Simulation summary

formula & case & method & remark & result \\
\hline
SiO$_2$/4H-SiC structure with polar interfaces & C atom (bonded to 3 Si at 1.79 to 1.80 Å; 2.4 Å from the defect's centre; 1.0 Å into the 4H-SiC from the interface at the Si face (0001) of 4H-SiC) at a Si vacancy with added 2 H (charge -1; spin moment 1 μB; 3.4 Å into the 4H-SiC from the interface at the Si face (0001) of 4H-SiC) in a stack & HSE06 ΔSCF & atoms' shifts narrowly missed their lab check; one small model of the interface; the mean of any spin-split line & core-level C 1s binding-energy shift (relative to the mean line inside the 4H-SiC without the defect) -1.94 eV \\
hydroxylated monoclinic ZrO2(001), with 7.5 bridging OH per nm² & C atom (in C2H3O2; bonded to 3 H and C) of reacted acetic acid (split into C2H3O2 (on Zr) and H (on O)), coverage 0.93 per nm² & r2SCAN ΔSCF on r2SCAN+rVV10 geometries & not checked against measurements; other products may be lower & core-level C 1s binding-energy shift (relative to C bonded to 3 H and C in gaseous AcOH) -1.50 eV; initial-state part of the C 1s shift (relative to C bonded to 3 H and C in gaseous AcOH) -0.28 eV; final-state (screening) part of the C 1s shift (relative to C bonded to 3 H and C in gaseous AcOH) -1.22 eV \\
Si(100)-p(2×2) (clean, buckled dimers) & C atom (in C2H6N; bonded to 3 H and N; one of 2 alike) of the adsorbed product of the step Ti(NMe2)4 → Ti(NMe2)3* + NMe2*, coverage 0.85 per nm² & HSE06 ΔSCF on r2SCAN+rVV10 geometries & not checked against measurements; the product may have lower forms & core-level C 1s binding-energy shift (relative to C bonded to 3 H and N in gaseous Ti(NMe2)4, a mean over 8 such atoms) -0.33 eV \\
α-cristobalite SiO2(101) with 4.9 single silanols per nm² & C atom (in C13H17O4Zr; bonded to H, O and 2 C; one of 2 alike) of the adsorbed product of the step O-Zr(MeCp)2(OMe)* + O3 → O-Zr(MeCp)(OMe)(MeCpO3)* (earlier: Zr(MeCp)2Me(OMe) binds at O-H and loses Me as CH4), coverage 0.61 per nm² & HSE06 ΔSCF on r2SCAN+rVV10 geometries & not checked against measurements; the product may have lower forms & core-level C 1s binding-energy shift (relative to C bonded to H, 2 C and Zr in gaseous Zr(MeCp)2Me(OMe), a mean over 4 such atoms) 2.52 eV \\